{"compound": "SrCa2Cu2", "space_group": "P4/mbm", "system": "K substituting for Sr, 1 in 6", "method": "r²SCAN+D4", "electronic density of states near the Fermi level (within about 0.4 eV) [states/eV per atom]": 0.668}
{"compound": "Sn5Ge7", "space_group": "P3, trigonal", "system": "bismuth incorporated on the tin sublattice (Bi_Sn) (next to 1 Ge and 3 Sn), 1 in 15", "method": "PBEsol", "electronic density of states near the Fermi level (within about 0.4 eV) [states/eV per atom]": 0.210}
{"compound": "ZrWGe", "space_group": "Pnma", "method": "rev-vdW-DF2", "electronic density of states near the Fermi level (within about 0.4 eV) [states/eV per atom]": 0.414}
{"compound": "RuPd2O6", "space_group": "P-31m, trigonal", "method": "r²SCAN+rVV10", "electronic density of states near the Fermi level (within about 0.4 eV) [states/eV per atom]": 0.367, "spin polarization near the Fermi level [%]": -95.13, "highest spin moment of any atom [μB]": 1.283}